Calculated properties

V_O defect in the interface region of a-Al2O3 on a-InGa3Zn2O8, layer: amorphous Al2O3, distance from interface 1: 1.2 Å, bonded atoms: 2 Al + 1 Ga | HISS (remark: one site in one model; a nearby site is lower; a lower state of another sort isn't counted; includes a wider rearrangement of the stack; not converged with the cell's size; a lower structure may be missing; the same calculation in HSE06 missed its lab check) | thermodynamic transition level ε(+2/0) relative to the valence band maximum of amorphous InGa3Zn2O8 3.73 eV